| formula | symmetry | system | method | remark | isotropic ²⁷Al hyperfine coupling a [MHz] | axial ²⁷Al hyperfine coupling b (A∥ = a + 2b) [MHz] |
|---|---|---|---|---|---|---|
| wurtzite AlN | P63mc | palladium atom occupying an aluminum lattice site (Pd_Al), charge +2, spin 1/2, about Cs symmetry, nucleus: Al with 4 N at 1.86 to 1.90 Å, 3.21 Å from the atom with the most spin, mean of 2 alike | hybrid DFT (HSE06) | the isotropic part lacks core polarization | -4.40 | 1.62 |